DFT results

[PBEsol on HSE06 geometries] hafnia (space group No. 29), complex of a nitrogen-on-oxygen substitution and interstitial hydrogen (N_O–H_i), charge +1, spin 1/2, on the O site with 3 Hf at a mean 2.10 Å, about C1 symmetry, nucleus: Hf with 6 O at 2.02 to 2.21 Å and 1 N at 2.49 Å, 2.49 Å from the atom with the most spin (remark: this charge is never the stable one; the electron may be partly the host's own; the isotropic part lacks core polarization): ¹⁷⁷Hf Fermi contact hyperfine interaction = 9.75 MHz, axial part (A∥ − A_iso)/2 of the ¹⁷⁷Hf hyperfine tensor = 6.66 MHz